Calculated properties

Q: What does HSE06 hybrid DFT give for CaScBi2 [R-3m]?
A: The density of states within about 0.4 eV of the Fermi level is 0.444 states/eV per atom.

Task: estimate the HSE06 hybrid DFT result for an O substitutional on N (ON) (site 3 of 4) in Hf5Zr2C3N4 [Cm] (substitution level 1/12).
Answer: density of states within about 0.4 eV of the Fermi level 0.202 states/eV per atom

Q: What does r2SCAN+SOC give for a Sr substitutional on In (SrIn) in phi-AgIn2 (substitution level 1/16)?
A: The density of states within about 0.4 eV of the Fermi level is 0.358 states/eV per atom.

Task: estimate the r2SCAN+rVV10 result for a Cd substitutional on Co (CdCo) in Heusler FeCo2Ge [Fm-3m] (substitution level 1/16).
Answer: density of states within about 0.4 eV of the Fermi level 0.323 states/eV per atom, spin polarisation near the Fermi level -8.77 %, net spin moment of the cell 47 μB and largest spin moment on one atom 3.170 μB